Formula; Case; Method; Remark; Excess stress per face along the cell's 5.13 Å edge (positive if tensile) [N/m]; Excess stress per face perpendicular to the cell's 5.13 Å edge (positive if tensile) [N/m]; Magnitude of the shear excess stress per face along the cell's 5.13 Å edge [N/m]
free-standing (010) slab of monoclinic (P21/c) ZrO2 with 4 cation layers; adsorbate-free; r²SCAN+rVV10; "not checked against measurements; the film left that phase as it relaxed, and what it became depends on the search"; 2.03; 5.69; 0.69